Simulation summary

Calculations on Mg4CdHg5Te10 in C2 with vdW-DF-cx (remark: doubtful: it includes the strain energy of another functional's geometry) yield an alloy formation enthalpy from the I$\bar{4}$m2 parent compounds Mg$_{2}$Cd$_{3}$Te$_{5}$ and Mg$_{2}$Hg$_{3}$Te$_{5}$ of -0.999 meV/atom.